## Cd4Cu4S7Se (space group P3m1, #156)
r²SCAN results
ΔE_f: -0.44 eV per atom

## BaPbLu4O8 (space group Amm2, #38)
MACE-MPA-0 (machine-learned potential) results
bulk modulus K: 113 GPa

## BaLaTe2 (space group R-3m, #166), (0001) biaxial strain, ε = +1%
SevenNet-0 (machine-learned potential) results
lowest Γ-point phonon frequency excluding acoustic modes (imaginary reported as negative): 57.98 1/cm

## YHfTaO6 (space group P4_2nm, #102)
r²SCAN results
mass density: 7.761 g/cc
avg. NN distance r_NN: 2.030 Å
length of lattice vector a: 4.886 Å
c lattice constant: 9.755 Å
mean Y-site bond distance (CN = 6): 2.252 Å

## InBiTa2O8 (space group P-1, #2), (001) biaxial strain, ε = -1.6%
MACE-MPA-0 (machine-learned potential) results
lowest Γ-point phonon frequency excluding acoustic modes (imaginary reported as negative): 51.75 1/cm

## BaZnSbH (space group P3m1, #156)
DFT-LDA results
remark: doubtful: it includes the strain energy of another functional's geometry
ΔE_f: -0.73 eV per atom

## TaNbW2 (space group P2/m)
r²SCAN results
ΔE_f: -0.05 eV per atom

## Sr3SnSe4 (space group Pm-3m, #221)
PET-OMAD-S (machine-learned potential) results
bulk modulus K: 48 GPa